Simulation summary

| Crystal | Symmetry | Case | Theory | Remark | Result | observed |
|---|---|---|---|---|---|---|
| Ba4Mo2S7O | C2/m | - | r2SCAN | - | nearest-neighbor distance averaged over O atoms 1.956 angstrom; nearest-neighbor distance averaged over S atoms 2.491 angstrom | - |
| Ti3Sn | I4/mmm | Nb substituting for Ti (site 1 of 2), 1 in 27 | PBEsol | - | ΔE$_{sub}$ 0.55 eV | - |
| CoIr | R3m | Fe$_{\mathrm{Co}}$ defect (site 4 of 4), 25% Fe substitution | PBEsol+DMFT | not the ground state | largest screened d-shell local moment in the paramagnetic phase 1.381 μB; highest instantaneous on-site magnetic moment of the d electrons 2.241 μB | - |
| O$_7$V$_2$Zr | Pa$\bar{3}$ | Re$_{\mathrm{Zr}}$ defect, 1/4 substitution | HSE06 | - | calculated maximum bandgap in the neighbourhood of the Fermi energy 2.955 eV | undoped O7V2Zr (Pa-3): optical gap 2.05 eV (ceramic, 298 K, UV-vis absorption) |
| Ca2CuO3 | Immm | Zn substituting for Cu, 1 in 5 | HSE06 | - | density of states within about 0.4 eV of the Fermi energy 0.065 states/eV per atom | - |
| Ga$_2$LaSi$_2$(11$\bar{2}$0) surface | P$\bar{3}$m1 | 12.8 Å thick layer | r2SCAN | - | average nearest-neighbor distance ⟨d$_{NN}$⟩ 2.607 angstrom; distance between the top and bottom atomic planes of the slab 10.88 angstrom; smallest interatomic separation 2.449 angstrom | - |
| FeMnO$_6$Sr$_2$ | P4/mmm | Mn$_{\mathrm{Fe}}$ (q = 0) defect, 40-atom simulation cell | r2SCAN | doubtful | density of states within about 0.4 eV of the Fermi energy 0.165 states/eV per atom | - |
| O$_{12}$Sc$_6$Te | R$\bar{3}$ | Ti$_{\mathrm{Sc}}$ defect, 1/12 substitution | r2SCAN | - | net magnetic moment of the simulation cell (spin only) 1 μB; max. atomic spin moment m$_s$ 0.156 μB | - |
| AsGa$_2$In$_4$P$_5$ | Pm | V$_{\mathrm{In}}$ (q = 0) defect (site 1 of 4), vs. pure elements, 24 atoms/cell | HSE06 | doubtful: it includes the strain energy of another functional's geometry | formation enthalpy 4.45 eV | - |
| Ir$_2$NiSc$_3$Sn$_3$ | P31m | Sc$_{\mathrm{Ir}}$ (q = 0) defect, 27-atom simulation cell | PBEsol | - | density of states within about 0.4 eV of the Fermi energy 0.435 states/eV per atom | - |
| antifluorite Mg2Ge | Fm-3m | (110) surface, 11.2 Å film | MGGAC | - | electron affinity 3.30 eV | - |
| orthorhombic BiMnO$_3$(001) surface | - | 5.4 Å thick layer | r²SCAN+rVV10 | doubtful: it includes the strain energy of another functional's geometry | surface formation energy 0.78 J/m2 | - |
| MgO$_3$Sn$_2$ | Pmm2 | nanosheet, 1-layer | HISS+SOC | - | calculated energy gap 3.68 eV | - |
| EuI2 | P21/c | (010) surface, 8.1 Å film | r2SCAN | doubtful: it includes the strain energy of another functional's geometry | surface formation energy 0.34 J/m2 | - |
| CoGaPtTi(100) surface | I$\bar{4}$m2 | 9.6 Å thick layer | r2SCAN | - | work function 4.32 eV | - |
| In6AsSb5 | P4mm | - | r2SCAN | doubtful | density of states within about 0.4 eV of the Fermi energy 0.276 states/eV per atom | - |